Q: What does PBEsol give for berlinite (AlPO4) (-1.5% [11-20] uniaxial strain) (remark: doubtful)?
A: The hole conductivity effective mass (directional harmonic mean) is 3.876 m0.

Task: estimate the AM05 result for Al2GaScN4 (Cm).
Answer: hole conductivity effective mass (directional harmonic mean) 2.124 m0

Task: estimate the PBE result for Sc2Al3BN6 (P3m1).
Answer: hole conductivity effective mass (directional harmonic mean) 1.364 m0

Q: What does optB88-vdW give for Cd4S3Se (P3m1) (-1.5% biaxial strain parallel to (0001), zero out-of-plane strain)?
A: The hole conductivity effective mass (directional harmonic mean) is 0.294 m0.